PdHfSe2S2 in P-3m1, temperature: 300 by r2SCAN+rVV10 => lattice thermal conductivity in r2SCAN with dispersion forces at 300 K in the best direction 29.3 W/(m K), ratio of the lattice thermal conductivity in r2SCAN with dispersion forces at 300 K in the best direction to that in the worst 20.1, mean lattice thermal conductivity with one isotope of each element at 300 K by the Boltzmann equation in r2SCAN 21.14 W/(m K), mean width of the phonons, as a share of their frequency, in r2SCAN with dispersion forces at 300 K 1.2 %, share of the heat-carrying phonons' scattering that is by four-phonon collisions at 300 K by the Boltzmann equation in r2SCAN 7 %, free path beyond which half of the heat is carried at 300 K by the Boltzmann equation in r2SCAN 80.5 nm
LaBr3(ClO2)2 in P2/m by r2SCAN+rVV10 => computed excess of a free layer's least direct gap over its band gap 0.02 eV, depth of a free layer's highest filled level below the vacuum's 5.76 eV, step in the vacuum level across a free layer 0.00 eV, computed excess of a free layer's band gap over the crystal's 0.93 eV, net moment of a free layer 0 μB per nm²